Simulation summary

Au7Sn (Fm-3m), on the lattice of Pt7Sn by HSE06 -> calculated band gap 0.00 eV
Ga2Hg2Sr (I4/mmm) by HSE12s -> lowest optical phonon at the zone centre (negative if imaginary) 25.40 cm⁻¹
Al2MgCa (Fm-3m) by r²SCAN -> volume 21.6 Å³ per atom
NbTiSi (P4/nmm) by HISS -> lowest optical phonon at the zone centre (negative if imaginary) 146.9 cm⁻¹
Sr2TlTaO6 (C2/m) by PBEsol (remark: without LO-TO splitting) -> highest zone-center phonon 769 cm⁻¹
Ni2BaSi2O7 (I4/mmm) by r²SCAN (remark: not the ground state) -> lowest optical phonon at the zone centre (negative if imaginary) -314.1 cm⁻¹
Ca2Pd3In (R-3m) by HSE06 -> elastic constant C33 164.6 GPa, elastic constant C44 25.34 GPa, Poisson's ratio (Hill average) 0.317, longitudinal speed of sound in a polycrystal 4.252 km/s, transverse speed of sound in a polycrystal 2.200 km/s, elastic Debye temperature 267.5 K
Al2GeS (I-42d) by SG4 -> static dielectric constant 14.1
Zn2SrCl5F (Cm) by SevenNet-0+D3(BJ) (machine-learned potential) -> volume 26.4 Å³ per atom
Al3BN2P2 (P3m1) by rMS-RPBEl -> calculated band gap 0.00 eV
monoclinic SiAs (C2/m), 3 GPa by rVV10 -> volume 21.6 Å³ per atom
Ga3TlO4Cl4 (Fmm2) by HSE06+D3(BJ) -> calculated band gap 3.86 eV